Calculated properties

Compound	Space group	Case	Theory	Remark	Result
ordered InSbSe1.5Te1.5	#8	nanosheet, 1L nanosheet	PBE+D3(BJ)	-	electron affinity (EA) 4.91 eV
CsCl-type LiHg	-	point defect Au_Hg, 1 out of 16	r2SCAN	doubtful	ΔE_sub -0.39 eV
VFeB2	#38	point defect Pt_Fe, 1 out of 7	PBE	-	lattice constant a 2.958 Å; lattice constant b 3.051 Å; c lattice constant 7.826 Å; mean dopant–neighbour distance over the 7 closest atoms 2.288 Å; change in cell volume per atom 2.454 %
Al6As3Sb2P	Cm	-	MACE-MPA-0+D3(BJ) (machine-learned potential)	-	mean atomic volume 23.9 Å³ per atom